First-principles data

When LaScTa₂O₈ (P2) is calculated with DFT (PBE) (remark: doubtful), the average electron effective mass is 2.57 m_0.
We ran PBE+D3(BJ) on Al₂B₄N₃P₃ (Cm) and found that its DOS near EF (about ±0.4 eV) is 0.089 states/eV per atom.
We ran PET-OMat-S (machine-learned potential) on GeSiC2 (P-6m2) (P-6m2 order with 50% unlike pairs) (remark: doubtful: it includes the strain energy of another functional's geometry) and found that its ΔHf is 0.53 eV/atom.
We ran HSE06@PBE on SnSi5C6 (P3m1) (+3% uniaxial strain along [0001]) and found that its calculated band gap Eg is 1.47 eV.
When TiMoN₂ (P6̄) (biaxial ε∥ = +0.8%, (0001) plane) is calculated with DFT (r2SCAN), the DOS near EF (about ±0.4 eV) is 0.284 states/eV per atom, the ΔE vs. the undeformed cell is 2.423 meV per atom and the average in-plane stress (tensile positive) is 4.923 GPa.
We ran DFT (PBEsol) on FeSe (P6₃/mmc) (-1.5% uniaxial strain parallel to [11̄00]) and found that its avg. transverse strain εT is 0.500 %.
When wurtzite AlN (-1% uniaxial strain parallel to [0001]) is calculated with PBE+D2, the average electron effective mass is 0.30 m_0.
We ran DFT (r2SCAN) on PbTiO₃ (R3m) and found that its total energy with respect to the Pm3̄m structure is -13.16 meV per atom.
When Zn₂Cl₃Br (P6̄m2) is calculated with PBEsol+D3(BJ), the calculated direct gap Eg,dir is 0.714 eV.
When Ni6Ge2P (P-62m) is calculated with DFT (PBE), the calculated band gap Eg is 0.00 eV.
When InLu3O6 (Pm) is calculated with SevenNet-0 (machine-learned potential), the ΔHf is -3.10 eV/atom.
We ran HSE06@PBE on TlPbCl₂Br (Pmma) (at 3 GPa) and found that its calculated direct gap Eg,dir is 2.322 eV.